Simulation summary

1. alpha-quartz SiO2, Ge_Si-V_O pair, total magnetic moment 1 μB for q = +1 and 0 μB for q = 0, metastable configuration at q = 0: HISS + one-dimensional multiphonon theory with HSE06 coupling (remark: one charge is never the lowest (negative U); other routes probably dominate; such values missed their lab check badly, and real capture can be far faster) electron-capture cross section of the +1 charge state at 300 K, direct multiphonon process 2.1e-24 cm²
2. hexagonal GaN, Li_Ga-H_i pair, charge -1, atom: N with 1 H at 1.01 Å and 3 Ga at 1.95 Å, 1.0 Å from the defect: r2SCAN ΔSCF (remark: such values missed their lab check) N 1s binding energy shift with respect to the pristine bulk 0.52 eV, initial-state N 1s binding-energy shift with respect to the pristine crystal 0.05 eV, final-state term of the N 1s CLS (referenced to the defect-free bulk) 0.47 eV
3. RhCl3 adsorbed on silicon-terminated RhSi(011) with the MnP structure (lattice axes b < a < c) and a precoverage of 7.6 Cl per nm², slab cell with a surface area of 1.58 nm²: rev-vdW-DF2 (remark: this method missed its lab check on clean surfaces; the layer rearranges into a higher form than its reference, and a lower one may exist; an adsorbed state may be short-lived) energy of adsorption (negative = exothermic) -2.71 eV
4. Si2N2O, recoiling Si atom, sinoite structure, axes c < b < a, bonded to 3 N and 1 O, 200-atom cell at 0 K, kicked about 3° off the line of one of its bonds, away from that neighbour, 68° from pointing at a bonded neighbour, 81° from the c axis, on a line that passes 1.6 Å from the N atom 0.7 Å ahead, one trajectory after a recoil of 42.8 eV: r2SCAN molecular dynamics shortest O-Si interatomic distance in the supercell during the trajectory 1.42 Å, d_min(Si–Si) reached in the cell 1.83 Å